Calculated properties

DD-PBE0 on HSE06 geometries predicts that B on Si's site next to a vacancy of N in beta-Si3N4 (P63/m) (charge +1, spin 1/2, on the N site with 3 Si at a mean 1.73 Å, about Cs symmetry, nucleus: N with 3 Si at 1.69 to 1.75 Å, 1.69 Å from the atom with the most spin) (remark: this charge is never the stable one) has a ¹⁴N isotropic hyperfine coupling constant of 21.8 MHz, a ¹⁴N anisotropic hyperfine constant b (A∥ = a + 2b) of 4.15 MHz, a CQ(¹⁴N) of -2.08 MHz and a net unpaired spin inside the atomic Voronoi polyhedron of 0.081 electrons.